{"formula": "Hf6FeTe2", "sg": "P31m, trigonal", "case": "chlorine at the tellurium position, substitution level 1/6", "xc": "LAK", "remark": "doubtful: it includes the strain energy of another functional's geometry", "ΔE_sub [eV]": 1.47}
{"formula": "MgCu2SiS4", "sg": "I-42m", "case": "Ga substituting for Si, 1 in 4", "xc": "r2SCAN+SOC", "remark": "doubtful: it includes the strain energy of another functional's geometry", "ΔE_sub [eV]": 0.27}
{"formula": "In3Al3P5As", "sg": "P1, triclinic", "case": "cadmium at the indium position (site 2 of 3), substitution level 1/6", "xc": "AM05", "remark": "doubtful: it includes the strain energy of another functional's geometry", "ΔE_sub [eV]": 1.06}
{"formula": "CaRhSi", "sg": "P4/nmm", "case": "Ni substituting for Si, 1 in 8", "xc": "r²SCAN", "ΔE_sub [eV]": 1.90}
{"formula": "Hf2Ti3C4", "sg": "C2/m", "case": "B substituting for C (next to 1 Hf and 5 Ti), 1 in 12", "xc": "r2SCAN+D3(BJ)", "remark": "doubtful: it includes the strain energy of another functional's geometry", "ΔE_sub [eV]": 1.34}
{"formula": "Zr3Ir4", "sg": "R-3, rhombohedral", "case": "platinum at the iridium position (14-fold site), substitution level 1/16", "xc": "PET-OMAD-S (machine-learned potential)", "ΔE_sub [eV]": -0.64}
{"formula": "Ba2ZnSn", "sg": "P21/m, monoclinic", "case": "aluminum at the tin position, substitution level 1/8", "xc": "vdW-DF-cx", "remark": "doubtful: it includes the strain energy of another functional's geometry", "ΔE_sub [eV]": 1.48}
{"formula": "La3Sb", "sg": "Pm-3m, cubic", "case": "germanium at the antimony position, substitution level 1/8", "xc": "r²SCAN", "ΔE_sub [eV]": 1.13}
{"formula": "Zr2S", "sg": "P-3m1", "case": "Te substituting for S, 1 in 9", "xc": "r2SCAN-L", "remark": "doubtful: it includes the strain energy of another functional's geometry", "ΔE_sub [eV]": 3.02}
{"formula": "Au2Sn3", "sg": "R-3c, rhombohedral", "case": "platinum at the gold position, substitution level 1/12", "xc": "GGA-PBEsol", "ΔE_sub [eV]": -0.77}
{"formula": "cubic perovskite BZO", "case": "lutetium at the barium position, substitution level 1/8", "xc": "PET-MAD-S 1.6+D3(BJ) (machine-learned potential)", "remark": "doubtful", "ΔE_sub [eV]": 1.35}
{"formula": "Mg2ScCu", "sg": "C2/m, monoclinic", "case": "cadmium at the magnesium position (12-fold site), substitution level 1/16", "xc": "GGA-PBEsol", "ΔE_sub [eV]": -0.43}
{"formula": "stannite CCdTS", "case": "silicon at the copper position, substitution level 1/8", "xc": "HSE", "remark": "doubtful: it includes the strain energy of another functional's geometry", "ΔE_sub [eV]": 2.58}
{"formula": "Sr2HgP2", "sg": "Cmc21, orthorhombic", "case": "tellurium at the phosphorus position (8-fold site), substitution level 1/12", "xc": "HSE", "remark": "doubtful", "ΔE_sub [eV]": -0.01}
{"formula": "Fe3CoP4", "sg": "Pm, monoclinic", "case": "platinum at the cobalt position, substitution level 1/4", "xc": "GGA-PBEsol", "ΔE_sub [eV]": 0.96}
{"formula": "Pt5ZnAs", "sg": "P4/mmm", "case": "Al substituting for As, 1 in 4", "xc": "HSE", "ΔE_sub [eV]": -0.58}
{"formula": "BaMnCO3F2", "sg": "P63/m, hexagonal", "case": "nitrogen at the oxygen position, substitution level 1/18", "xc": "GGA-PBEsol", "ΔE_sub [eV]": 2.70}
{"formula": "Mo3Cr", "sg": "Pm-3n", "case": "Co substituting for Cr, 1 in 8", "xc": "HSE", "ΔE_sub [eV]": -0.21}
{"formula": "ScZr2P", "sg": "Cmcm", "case": "Sb substituting for P, 1 in 6", "xc": "HSE", "ΔE_sub [eV]": 1.70}
{"formula": "uranium diboride", "sg": "P6/mmm, hexagonal", "case": "niobium at the uranium position, substitution level 1/12", "xc": "PBEsol+SOC", "ΔE_sub [eV]": 0.31}
{"formula": "AlB2P2As", "sg": "C2, monoclinic", "case": "antimony at the phosphorus position (next to 2 Al and 2 B), substitution level 1/12", "xc": "r2SCAN+rVV10", "ΔE_sub [eV]": 1.63}
{"formula": "Pd2In3", "sg": "P-3m1, trigonal", "case": "tin at the palladium position, substitution level 1/12", "xc": "GGA-PBEsol", "remark": "doubtful", "ΔE_sub [eV]": 2.00}
{"formula": "Fe3Co5", "sg": "P4mm, tetragonal", "case": "gallium at the cobalt position (site 1 of 5), substitution level 1/20", "xc": "MACE-MPA-0 (machine-learned potential)", "ΔE_sub [eV]": -0.34}
{"formula": "Cd8SSe3Te4", "sg": "P3m1, trigonal", "case": "chlorine at the selenium position (site 2 of 3), substitution level 1/9", "xc": "r²SCAN", "ΔE_sub [eV]": 0.44}